Calculated properties

- vanadium chromium arsenide (VCrAs₂) (Pmc2₁), transition: Néel: r2SCAN linear response mean-field Néel temperature by linear response 857 K, Curie-Weiss temperature by linear response 41 K, magnon bandwidth by linear response 353 meV, magnon speed by linear response 52.7 km/s